r²SCAN predicts that a nearest-neighbor N_O–Liᵢ pair in B4 zinc oxide (q = 0) has a Bader charge of Zn (mean over 3 atoms 2.0 Å from the defect's centre) of 1.18 e, a Bader charge of O (mean over 2 atoms 2.4 Å from the defect's centre) of -1.32 e, a Bader charge of O (mean over 2 atoms 2.8 Å from the defect's centre) of -1.28 e, a Bader charge of Zn (one atom 2.9 Å from the defect's centre) of 1.21 e, a Bader charge of Zn (mean over 3 atoms 3.1 Å from the defect's centre) of 1.24 e and a Bader charge of O (one atom 3.4 Å from the defect's centre) of -1.27 e. r²SCAN on r²SCAN+rVV10 geometries gives a surface Zn atom (bonded to 3 O, and to Cl of the adsorbate; 1.6 Å below the adsorbate-free surface's top heavy atom) beside intact adsorbed TaCl5 on pristine am-InGaZnO₄ surface (coverage = 0.86/nm2) (remark: one small patch, and a learned potential made the glass; partly dissociated, with a bond stretched by over 18%; a bond of the surface opens) a Bader charge of Zn (ground state) of 1.28 e and a Bader charge of Zn (with the core hole, counting its charge) of 1.86 e.